Task: estimate the DFT-r2SCAN result for Ga₃Co₄Zr (R3̄m, No. 166).
Answer: electrons per atom (filled shells, Zr 4d) 3.3, band centre from the Fermi level (filled shells, Zr 4d) -3.05 eV, electrons per atom (filled shells, Co 3d) 7.9, band centre from the Fermi level (filled shells, Co 3d) -2.08 eV, electrons per atom (filled shells, Ga 4s) 1.1 and band centre from the Fermi level (filled shells, Ga 4s) -7.57 eV

Q: What does DFT-r2SCAN give for AlV₆Ta (Amm2, No. 38)?
A: The electrons per atom (filled shells, Ta 5d) is 4.2, the band centre from the Fermi level (filled shells, Ta 5d) is -2.00 eV, the electrons per atom (filled shells, V 3d) is 4.0, the band centre from the Fermi level (filled shells, V 3d) is -1.42 eV, the electrons per atom (filled shells, Al 3p) is 2.7 and the band centre from the Fermi level (filled shells, Al 3p) is -2.71 eV.